{"formula": "trigonal CdMgTe2", "sg": "P3m1, No. 156", "case": "+1.6% equibiaxial strain in (0001)", "xc": "GW (G0W0@PBEsol)", "computed Eg (direct) [eV]": 2.058}
{"formula": "cubic SrPbTi2O6", "sg": "Fm-3m, No. 225", "case": "ε = +1.5% along [111], all other strain components zero", "xc": "DFT-PBE", "computed Eg (direct) [eV]": 1.830}
{"formula": "monoclinic Sn4Se5S3", "sg": "Cm, No. 8", "case": "Cm-ordered, unlike-pair fraction 50%", "xc": "r²SCAN+D3(BJ)", "computed Eg (direct) [eV]": 1.112}
{"formula": "tetragonal Zn2TeSe", "sg": "P-4m2, No. 115", "case": "+0.5% equibiaxial strain in (100)", "xc": "HSE06@PBE", "computed Eg (direct) [eV]": 1.637, "expt.": "unstrained ZnSe0.5Te0.5 (alloy, F-43m): band gap 2.3 eV"}
{"formula": "monoclinic LiNbO3", "sg": "C2/m, No. 12", "xc": "DFT-PBE", "computed Eg (direct) [eV]": 3.755, "expt.": "LiNbO3 (R3c): smallest direct gap 4.3 eV (single crystal, 298 K, direct transition)"}
{"formula": "trigonal ScGaN2", "sg": "P3m1, No. 156", "case": "at the lattice parameters of InGaN2", "xc": "DFT-PBEsol", "computed Eg (direct) [eV]": 1.868}
{"formula": "BiSbS3", "case": "nanosheet, +0.8% in-plane biaxial strain", "xc": "optB88-vdW", "computed Eg (direct) [eV]": 1.258}
{"formula": "Al4TeSeS2", "case": "nanosheet", "xc": "B3LYP+D3(BJ)-ATM", "computed Eg (direct) [eV]": 2.801}